Simulation summary

compound, space group, case, theory, V/N [Å3/atom]
BaCaHgP₂, P1, P1 order with 57% unlike pairs, r2SCAN, 27.1
K₄Na₂SbBi, P6̄m2, -, PET-MAD-S 1.6 (machine-learned potential), 38.8
D022 Pd₃In, -, -2% biaxial strain in the (001) plane, PBEsol, 15.5
RuRh₃Al₄, P4/mmm, -, MACE-MPA-0 (machine-learned potential), 13.5
Ba3PbSn2O9, P-3m1, -, HSE06, 14.5
MoRuCo, P63/mmc, +1.5% uniaxial strain along [1-100], vdW-DF2, 14.3
CsKH₂I₄, I422, -, HSE06, 40.6
IrB, P-6m2, -, SCAN, 10.5
chalcopyrite CdSnAs2, I-42d, +1.5% biaxial strain in the (110) plane, PET-OMat-S (machine-learned potential), 30.2
MnRuI6, C2/m, -, r²SCAN+rVV10, 34.1
Ta₅W₂, C2/m, -, HSE06, 17.4
KRb₂Ag₃O₆, C2/m, C2/m order with 33% unlike pairs, PBEsol, 16.6